DFT results

When CoFe$_{3}$Ni$_{4}$ (#123) (at the lattice parameters of Fe$_{3}$CoPt$_{4}$) is calculated with r2SCAN, the mean density of states in a window of roughly ±0.2 eV centred on E$_{F}$ is 0.924 states/eV per atom, the spin polarisation of the electronic states near the Fermi level is -72.38 % and the largest on-site spin moment is 3.160 Bohr magnetons.